Simulation summary

alpha-quartz silicon dioxide [P3_221], N in an interstitial position, charge -2, spin 1/2, about C1 symmetry, nucleus: Si with 4 O at 1.58 to 1.63 Å, 4.13 Å from the atom with the most spin | PBEsol on HSE06 geometries (remark: this charge is never the stable one; the isotropic part lacks core polarization) | ²⁹Si a_iso 1.01 MHz | anisotropic HF interaction constant b for ²⁹Si (defined by A∥ = a + 2b) -0.14 MHz
silicon, Fe on a lattice site, charge 0, spin 2, about Cs symmetry, nucleus: Si with 3 Si at 2.34 to 2.36 Å and 1 Fe at 2.44 Å, 2.44 Å from the atom with the most spin | DD-PBE0 on HSE06 geometries (remark: rough, as it's sensitive to the k-mesh; the isotropic part lacks core polarization) | ²⁹Si a_iso 9.07 MHz | anisotropic HF interaction constant b for ²⁹Si (defined by A∥ = a + 2b) 1.84 MHz
4H-silicon carbide, Mn substitutional on Si, 4H polytype, charge 0, spin 3/2, on the hexagonal site of Si, about C3v symmetry, nucleus: Si with 4 C at 1.88 to 1.89 Å, 3.09 Å from the atom with the most spin, mean of 6 alike | HSE06 hybrid DFT (remark: may be spin-contaminated; the isotropic part lacks core polarization) | ²⁹Si a_iso -10.6 MHz | anisotropic HF interaction constant b for ²⁹Si (defined by A∥ = a + 2b) -0.73 MHz
sinoite (disilicon dinitride oxide), nitrogen–silicon divacancy, charge 0, spin 1/2, about C1 symmetry, nucleus: Si with 2 O at 1.64 to 1.66 Å and 2 N at 1.76 to 1.80 Å, part of the defect, 3.3 Å from the atom with the most spin | DD-PBE0 on HSE06 geometries (remark: the isotropic part lacks core polarization) | ²⁹Si a_iso 0.21 MHz | anisotropic HF interaction constant b for ²⁹Si (defined by A∥ = a + 2b) -0.37 MHz